compound & system & method & remark & result \\
\hline
amorphous indium gallium zinc oxide with an atomic ratio of In:Ga:Zn = 2:1:2 & O atom (bonded to 2 In and 1 Zn; 3.11 Å from the defect) at interstitial H (charge -1; as H on metal; nearest metals Zn at 1.6 Å, Ga at 2.9 Å, In at 3.0 Å, Zn at 3.0 Å and In at 3.5 Å) & r2SCAN & such values missed their lab check; a learned potential made the glass; usually not the lowest form at this charge & ¹⁷O NMR quadrupolar coupling parameter C_Q 6.10 MHz; electric-field-gradient (EFG) asymmetry η 0.66 \\
(101) surface of α-cristobalite SiO$_{2}$ with a single-silanol density of 4.9 nm⁻² & Hf atom (in C4H11HfO2; bonded to H and 2 O, and to 2 O of the surface) of the adsorbed product of the step O-Hf(OEt)3* → O-HfH(OEt)2* + MeCH=O (earlier: Hf(OEt)4 monomer binds at O-H and loses OEt as EtOH), at a coverage of 0.61/nm² & r²SCAN+rVV10 & the product may have lower forms & interatomic distance between bonded Hf and H atoms 1.87 Å; Hf-O bond length (min) 1.89 Å; longest Hf–O bond length 1.97 Å; distance from Hf to the nearest surface O atom 1.96 Å; longest adsorbate–surface Hf–O bond 2.39 Å; height h above the top non-H atom of the adsorbate-free slab 1.3 Å \\
bare β-Ga2O3(010) & ordered monolayer of the carboxylic acid C19H38O2 (R-COOH → RCOO* + H*, R = octadecyl, H* on a surface anion) & optB88-vdW on rev-vdW-DF2 geometries & not checked against measurements; the uncoated surface has a lower, rebuilt form; a small difference, which magnifies errors & energy change per molecule added on taking the packing density from 1.46 to 2.91 per nm² (negative if energy is released) -4.2 eV; energy change per molecule added on taking the packing density from 2.91 to 4.37 per nm² (negative if energy is released) -4.3 eV \\
chlorinated m-HfO$_{2}$(-111) with 2.3 singly coordinated and 6.9 bridging Cl per nm² & recoil ejection of O from the surface, O recoil perpendicular to and away from the surface, site 2.20 Å below the outermost atom, 3 O–Hf surface bonds, cell area 1.31 nm², 0 K & r2SCAN & not checked against measurements & energy to remove a neutral O atom to infinity without relaxation 9.23 eV \\
HfO$_{2}$/SiO$_{2}$ on Si$_{0.5}$Ge$_{0.5}$(001) pseudomorphically strained to Si & O atom (bonded to 2 Si at 1.62 to 1.64 Å with an angle of 150°; 2.0 Å from the defect's centre; at the Si0.5Ge0.5/SiO2 interface at the channel's lower face) at a Si dangling bond (backed by one Ge, one O and one Si) with added F (charge 0; 0.2 Å into the amorphous SiO2 from the Si0.5Ge0.5/SiO2 interface at the channel's lower face) in a stack & r²SCAN ΔSCF on HSE06 geometries & atoms' shifts narrowly missed their lab check; one small model of the interface; the alloy is an ordered stand-in & O 1s BE shift vs. the mean BE inside defect-free a-SiO$_{2}$ on the channel's top surface -1.10 eV \\
an O vacancy near the interface of ZrO2/SiO2 on Si(001) & 1.0 Å into the amorphous ZrO2 from interface 3, the second interface of SiO2 with ZrO2, at a site bonded to 1 Si + 2 Zr & TASK & one site in one model; shallow levels aren't counted & thermodynamically stable charge state across the entire band gap of Si 0.00 e \\
non-crystalline In-Zn oxide of metal composition In:Zn = 1:5 & Zn atom (bonded to 4 O; 3.81 Å from the defect) at an O vacancy holding one H (charge +1; as H on metal; the missing O was bonded to 2 In and 1 Zn; nearest metals Zn at 2.0 Å, In at 2.1 Å, In at 2.5 Å, Zn at 2.8 Å and Zn at 3.2 Å) & r2SCAN & not checked against measurements; a learned potential made the glass; without the cell's charged background, about 0.2 eV higher per unit of positive charge; with the core hole its sign may differ & Zn 1s binding energy shift without final-state effects, relative to the Zn average in the defect-free film 0.27 eV; initial-state contribution to the Zn 1s binding energy shift, referenced to the same atom with no defect present 0.07 eV \\
isolated gold adatom on the (111) surface of rhodium subjected to 3% tensile biaxial strain & - & PBEsol & - & d$_{TS}$(ad–Rh), shortest, lowest-barrier hop 2.58 Å; transition-state height above the clean surface's topmost atom, for the lowest-barrier hop 2.11 Å; net Bader charge at the saddle point of the lowest-energy hopping path -0.17 e; magnitude of the adatom's Hirshfeld spin moment at the transition state of the lowest-barrier hop 0.00 μB \\